| compound | case | method | remark | Zn 2p core-level shift (CLS) from the mean Zn binding energy in the pristine film [eV] |
|---|---|---|---|---|
| a-Ga-Zn-O (cation ratio Ga:Zn = 1:5) | Zn atom (with a share of the trapped electrons; neighbours O at 2.03, 2.04 and 2.13 Å; nearest metal Zn at 2.61 Å; 2.01 Å from the defect) at an O vacancy holding one H (charge -1; as H on metal; the missing O was bonded to 4 Zn; nearest metals Zn at 1.9 Å, Zn at 2.0 Å, Zn at 2.1 Å, Zn at 2.2 Å and Zn at 3.4 Å) | r2SCAN ΔSCF | not checked against measurements; a learned potential made the glass; it may ionize in a larger cell; metals trap two of the electrons, and in HSE06 such forms are almost never as stable as charge +1; without the cell's charged background, about 0.2 eV higher per unit of positive charge | -0.39 |
| a-In-Zn-O (cation ratio In:Zn = 1:5) | Zn atom (with a share of the trapped electrons; neighbours O at 2.01, 2.08 and 2.15 Å; nearest metal In at 2.61 Å; 5.16 Å from the defect) at interstitial H (charge -1; as a hydroxyl; nearest metals Zn at 2.3 Å, Zn at 2.5 Å, Zn at 2.5 Å, Zn at 2.5 Å and In at 2.8 Å) | r2SCAN ΔSCF | not checked against measurements; a learned potential made the glass; it may ionize in a larger cell; metals trap two of the electrons, and in HSE06 such forms are almost never as stable as charge +1; includes a lasting rearrangement of the glass; without the cell's charged background, about 0.2 eV higher per unit of positive charge | 0.16 |
| amorphous Ga-Zn oxide (Ga:Zn = 1:1) | Zn atom (neighbours O at 1.92, 2.00 and 2.06 Å; H at 1.59 Å; nearest metal Ga at 2.83 Å; 1.59 Å from the defect) at an O vacancy holding two H (charge 0; as two H on metals; the missing O was bonded to 2 Ga and 1 Zn; nearest metals Ga at 1.8 Å, Ga at 1.9 Å, Zn at 2.4 Å, Zn at 2.6 Å and Ga at 3.4 Å) | r2SCAN ΔSCF | not checked against measurements; a learned potential made the glass; includes a lasting rearrangement of the glass | 0.49 |
| a-In-Zn-O (cation ratio In:Zn = 1:1) | Zn atom (neighbours O at 1.91, 1.94, 2.16 and 2.26 Å; nearest metal Zn at 2.87 Å; 1.75 Å from the defect) at an O vacancy (charge +2; the missing O was bonded to 3 In and 1 Zn; nearest metals Zn at 1.8 Å, In at 2.5 Å, In at 2.7 Å, In at 2.7 Å and Zn at 3.0 Å) | HSE06 ΔSCF on r2SCAN geometries | not checked against measurements; a learned potential made the glass; includes a lasting rearrangement of the glass; without the cell's charged background, about 0.2 eV higher per unit of positive charge | 1.17 |